Computed values

InAu3Pd3Sb (Pm, #6)
functional: LDA
remark: doubtful: it includes the strain energy of another functional's geometry
ΔEf: -0.26 eV/atom

FeSeS (P2_13, #198)
functional: PET-OMat-S (machine-learned potential)
bulk modulus K: 138 GPa

MgAuZn2 (I-4m2), (100) surface, 8.1 Å film
functional: HSE06
theoretical band gap: 0.00 eV

AlAuNiZr (10-10) (P-3m1, #164), 7.4 Å film
functional: HISS+SOC
theoretical band gap: 0.00 eV

Cs5CuSb2 (R-3m), (11-20) surface, 9.5 Å film
functional: HSE03
VBM depth below vacuum: 2.13 eV

RbSb2Se4 (001) (P-1, #2), 9.3 Å film
functional: HISS+SOC
theoretical band gap: 2.59 eV

AlIn4P5 (I-4m2, #119)
functional: PBEsol
frequency of the lowest Γ-point optical mode (negative values denote imaginary frequencies): 56.01 cm^-1

Ti4CN3 (Cmmm, #65), F_N (site 1 of 2), 16.7% F
functional: rSCAN
density of states within about 0.4 eV of the Fermi energy: 0.330 states/eV per atom

Fe2P-type Pt2Ge
functional: PET-OMat-S (machine-learned potential)
bulk modulus K: 179 GPa

LiAlO2 (I41/amd), neutral Al vacancy, 40-atom cell, from the pure elements
functional: MS-B86bl
E_f: 11.49 eV

Cd3Mg2S4Te (I-4m2, #119)
functional: r²SCAN+D3(BJ)
theoretical max. energy gap near EF: 1.341 eV
theoretical E_gap (HOMO-LUMO): 1.341 eV

Al2Cu2Ca (I4/mmm, #139)
functional: LDA
remark: doubtful
density of states within about 0.2 eV of the Fermi energy: 0.458 states/eV per atom

Na2Ta2SeS3 (P3m1), (11-20) surface, 6.8 Å film
functional: PET-OMAD-S (machine-learned potential)
E_surf: 1.21 J m-2

SrZrO3 (C2/c), (010) surface, 10.0 Å film
functional: PBEsol
VBM depth below vacuum: 4.63 eV

SnCaN2 (R-3m, #166), neutral Li_i, 28-atom cell, from the pure elements
functional: optB88-vdW
remark: doubtful: it includes the strain energy of another functional's geometry
E_f: 3.02 eV

Mn2CrSrF8 (100) (Cmmm, #65), 10.5 Å film
functional: MS0
remark: not the ground state
net magnetization: 1.17 μ_B/atom

HfPdCu (P4/mmm), (110) surface, 7.1 Å film
functional: r²SCAN
density of states within about 0.2 eV of the Fermi energy: 0.610 states/eV per atom

Ni4AgIn (F-43m), neutral Ag-on-In antisite, 24-atom cell
functional: HSE06
density of states within about 0.4 eV of the Fermi energy: 0.443 states/eV per atom
spin polarisation in the vicinity of the Fermi level: -37.86 %
largest atomic spin magnetic moment: 0.680 μB

RuTi2 (010) (Cmcm, #63), 19.8 Å film
functional: PBEsol
E_surf: 2.60 J m-2

Sn2ZnSr (010) (P2_1/m, #11), 4.5 Å film
functional: r²SCAN
remark: doubtful
density of states within about 0.2 eV of the Fermi energy: 0.582 states/eV per atom

BS2 (boron disulfide) (P2_1/c, #14), Ge_B (site 2 of 2), 1 in 8
functional: rVV10
theoretical max. energy gap near EF: 1.491 eV
theoretical E_gap (HOMO-LUMO): 0.000 eV

GaAlTe5 (I-4, #82)
functional: r²SCAN+D3(BJ)
harmonic mean of the directional hole effective masses: 0.435 mₑ
Ga2Te5–Al2Te5 mixing energy (I4/m endmembers as reference): 1.230 meV atom⁻¹

GaCsCl3 (010) (P-1, #2), 19.9 Å film
functional: PBEsol
theoretical lowest direct band-gap energy E_dir: 3.757 eV

Co4P4Te3Se (Pc, #7)
functional: SevenNet-0 (machine-learned potential)
ΔEf: -0.38 eV/atom